DFT results

vdW-DF2 run on CdNiSn2N4 in I-4, (1,1) superlattice (remark: doubtful: it includes the strain energy of another functional's geometry) finished: formation energy = 0.3 eV per atom
rVV10 run on FeCoSi in Pnma (remark: doubtful: it includes the strain energy of another functional's geometry) finished: formation energy = -0.3 eV per atom
PET-MAD-S 1.6 (machine-learned potential) run on In2Te in C2/m (remark: doubtful) finished: formation energy = -0.3 eV per atom; vs measured: In2Te (phase not stated): formation enthalpy = -19.1 kcal/mol (298 K)
DFT (PBEsol) run on ordered CeCoSi0.5Ge0.5H in P4mm, (1,1) superlattice finished: formation energy = -0.7 eV per atom
rMS-RPBEl run on Sr2CaIn2Sb4 in C2/m (remark: doubtful: it includes the strain energy of another functional's geometry) finished: formation energy = -0.7 eV per atom
HSE06 hybrid DFT run on LaZrP2 in R-3m (remark: doubtful: it includes the strain energy of another functional's geometry) finished: formation energy = -1.6 eV per atom
r2SCAN meta-GGA run on SnPbSb2O4ICl in Amm2, (1,1) superlattice finished: formation energy = -1.3 eV per atom
DFT (PBEsol) run on MnCo3Al2Ga2 in P4mm, (2,2) superlattice finished: formation energy = -0.4 eV per atom
PET-OMat-S (machine-learned potential) run on MgMnSe2 in P4/nmm, (4,4) superlattice (remark: not the ground state) finished: formation energy = -0.8 eV per atom
DFT (PBEsol) run on ordered Na2Si0.5Ge0.5O3 in Cm, (2,2) superlattice finished: formation energy = -2.1 eV per atom
DFT (PBEsol) run on RuPS in P21/c finished: formation energy = -0.7 eV per atom
TPSS run on KBaSb in P63/mmc finished: formation energy = -0.9 eV per atom
PET-OMAD-S+D3(BJ) (machine-learned potential) run on AlGaSe2Te in R3m finished: formation energy = -0.5 eV per atom
PET-OMat-S (machine-learned potential) run on L12 CrPt3 finished: formation energy = -0.3 eV per atom
MACE-MPA-0 (machine-learned potential) run on PdPbSe in Pca21 finished: formation energy = -0.3 eV per atom
optPBE-vdW run on InSnCu2 in P-3m1, 2 + 2 superlattice (remark: doubtful: it includes the strain energy of another functional's geometry) finished: formation energy = 0.0 eV per atom